Calculated properties

Compound & Space group & Case & Functional & Remark & Surface energy per unit area [J/m²] \\
\hline
Co2Pt2Ni7 & C2/m & (110) surface, 9.7 Å film & optPBE-vdW & doubtful: it includes the strain energy of another functional's geometry & 2.40 \\
MnB & Cmcm & (001) surface, 17.6 Å film & DFT (PBEsol) & - & 3.52 \\